r2SCAN+rVV10 run on α-cristobalite SiO₂(101) with single silanols (one OH per surface Si) at 4.9 per nm², reaction O-Sn(NMe2)3* + NH2 → O-Sn(NMe2)2(NMeCH2)* + NH3 (hydrogen abstraction by a radical; following O-H* + Sn(NMe2)4 → O-Sn(NMe2)3* + HNMe2; the grafted Sn is bonded to one O of the surface), cell cross-section 1.63 nm² parallel to the surface finished: q_B(reacting C, TS) = 0.36 e, q_B(reacting H, TS) = 0.14 e, q_B(reacting N, TS) = -0.84 e
r2SCAN on r2SCAN+rVV10 geometries run on monoclinic ZrO₂(1̄11) hydroxylated to 4.5 bridged OH groups/nm², Cl atom (in Cl2HSi; bonded to Si) of reacted SiHCl3 (split into Cl2HSi (on O and Zr) and Cl (on Zr)), 0.75 nm⁻² coverage (remark: other products may be lower) finished: Bader charge on Cl in the ground state = -0.76 e, QTAIM charge of Cl in the presence of the core hole, including the hole's charge = 0.02 e, core-hole-induced increase in the adsorbate's Bader electron count (overestimates CT) = 0.18
HSE06 on r2SCAN geometries run on amorphous In-Ga-Zn-O (In:Ga:Zn = 1:1:2), O vacancy (charge +1) (remark: not checked against measurements; a learned potential made the glass; such forms are almost never the stable ones; some sites may ionize in a larger cell; some sites aren't minima in HSE06) finished: mean overall electron spin resonance rms line width due to In, Ga and H hyperfine structure across 36 sites = 183.7 mT, narrowest overall EPR linewidth (standard deviation) from In, Ga and H hyperfine interactions across 36 sites = 16.2 mT, rms width of the whole ESR spectrum from In, Ga and H hyperfine splittings (largest of 36 sites) = 557.2 mT, site-to-site variability (1σ) of the overall EPR envelope width, taken as a standard deviation, from In, Ga and H hyperfine structure (36 sites) = 163.8 mT
HSE06 (relaxed in HSE06) run on interstitial O in amorphous In-Zn oxide (In:Zn = 1:1), at a site where it rests at charge 0 as a peroxide ion, with O bonded to In at 2.16 Å, In at 2.16 Å, and O bonded to Zn at 2.01 Å, In at 2.23 Å (remark: a learned potential made the glass; not checked against measurements, and a related check on crystals missed; the RPA puts such levels lower in energy; one site in one model) finished: transition level ε(2-/0) measured down from the CBM = 0.52 eV
r2SCAN-D4//ωB97X-D3(BJ) run on gas-phase electron-impact dissociative ionization Co(SiH₃)(CO) + e⁻ → SiH₃⁺ + Co(CO) + 2e⁻ (remark: not checked against measurements) finished: thermochemical onset at 0 K = 10.87 eV
transition-state theory on r2SCAN+rVV10 run on amorphous Si3N4 with 4.3 NH2 and 4.3 NH per nm², reaction [C2H3O2]* + TiCl4 → Cl* + [C2H3O2]TiCl3 at a full inhibitor layer of acetic acid (bound by AcOH + NH2* → C2H3O2* + NH3; 4.3 per nm²), less one molecule per cell,, 1.16 nm² cell, gas at 10 Pa (remark: not checked against measurements; its edge-sharing tetrahedra may be unusually reactive; one patch of a glass that a learned potential made; the slab has a lower form; with estimated vibrations) finished: log10 of the net rate per site in s⁻¹ at 150 °C, for this reaction in the absence of competing ones = -13.8, log10 of the net rate per site in s⁻¹ at 250 °C, for this reaction in the absence of competing ones = -8.7, log10 of the net rate per site in s⁻¹ at 350 °C, for this reaction in the absence of competing ones = -6.6
r2SCAN with HSE06 band edges run on tetragonal TiPbO₃, H replacing O (H(O)), Wyckoff position 1b, coordinated by 1 Ti at an average distance of 1.76 Å, chemical potentials referenced to the elemental phases (Δμ_i = 0) (remark: not checked against measurements) finished: ΔH_f (E_F = E_VBM + E_g/2) = 3.74 eV, preferred defect charge q with the electron chemical potential at mid-gap = 1 e
optB88-vdW//rev-vdW-DF2 run on cleavage of hydrogen from surface-bound CH₃C, with CH₂C and H both staying adsorbed, on TaSi₂(101̄2) terminated by silicon (remark: the same calculation in rev-vdW-DF2 missed its lab check) finished: energy barrier for the surface reaction from the adsorbed initial state = 0.90 eV